DFT results

* tetragonal Cs₃BeCl₅ (I4/mcm): r2SCAN meta-GGA r2SCAN gap without the coupling 6.08 eV
* rhombohedral CdGaAsS (R3m): r2SCAN meta-GGA bulk modulus 66 GPa
* trigonal (CH₃NH₃)₂AgInBr₆ (P-3): r2SCAN+rVV10 electron density of states mass 1.1 m_e, effective density of conduction states at 300 K 3e+19 per cm³, distance to the next conduction band 1.09 eV, hole mass 4.0 m_e, hole density of states mass 7.7 m_e, effective density of valence states at 300 K 5.4e+20 per cm³
* tetragonal Sr₂Pd₄ZnGe₃ (P-4m2): r2SCAN meta-GGA interband ε2 (0.5 eV) 74, interband ε2 (0.75 eV) 47, interband ε2 (1 eV) 32, interband ε2 (1.25 eV) 21, interband ε2 (1.5 eV) 17, interband ε2 (2 eV) 11
* triclinic Au₇Sn₅ (P-1): r2SCAN meta-GGA states at the Fermi level per eV per atom of its element (Au 5d) 0.080, states at the Fermi level per eV per atom of its element (Sn 5s) 0.075, states at the Fermi level per eV per atom of its element (Sn 5p) 0.48
* triclinic C₁₀H₈Cl₂N₂O₃S₂Sb₂ (P-1): r2SCAN+rVV10 electrons per atom (filled shells, N 2p) 2.7, band centre from the valence band top (filled shells, N 2p) -7.42 eV, electrons per atom (filled shells, H 1s) 0.7, band centre from the valence band top (filled shells, H 1s) -6.10 eV, electrons per atom (filled shells, Sb 5s) 1.7, band centre from the valence band top (filled shells, Sb 5s) -6.66 eV
* monoclinic Y₆SiTe₃S₂ (C2/m): r2SCAN+rVV10 elastic constant (C44) 62.8 GPa, elastic constant (C55) 63.0 GPa, elastic constant (C66) 49.0 GPa, elastic constant (C15) -23.4 GPa, elastic constant (C25) 22.9 GPa, elastic constant (C35) -0.1 GPa
* Y2Cr2O7 (C2/m): HSE06 hybrid DFT calculated band gap 3.57 eV